| Compound | Space group | System | measured | Functional | Calculated smallest direct gap [eV] |
|---|---|---|---|---|---|
| Sn₂ZrS₃Se₃ | P3m1 | +0.5% biaxial strain in the (0001) plane | - | DD-r2SCANH | 1.906 |
| AgCuB₂S₂Se₂ | C2 | -0.8% biaxial strain in the (010) plane | - | PBEsol | 1.769 |
| B₂NP | P-4m2 | at 6 GPa | - | HSE06 | 2.183 |
| RhNaSe₂ | R3m | on the lattice of AgRhSe2 | - | PBEsol | 0.842 |
| CuInSe₂ (copper indium selenide) | Pm | at 0.5 GPa | CuInSe2 (chalcopyrite, I-42d) at ambient pressure: band gap = 1.02 eV | r2SCAN0 | 1.760 |
| Zn₂Cd₂S₃Se | Cmm2 | +3.6% uniaxial strain along [010], other dimensions held | - | HSE06 | 2.077 |
| CuYCaS₃ | C2/m | - | - | rev-vdW-DF2 | 0.600 |
| TaRbAs₂ | I-42d | on the lattice of KTaAs2 | - | HSE06 | 0.926 |
| YKS₂ | P6₃/mmc | - | - | vdW-DF-cx | 2.907 |
| CuMgRbSe₂ | P2/c | on the lattice of KMgCuSe2 | - | HSE06 | 3.501 |
| Sn₄SSe₇ | P3m1 | - | - | rVV10 | 0.392 |
| MgP2O6 | P-31m | - | - | r2SCAN0 | 10.00 |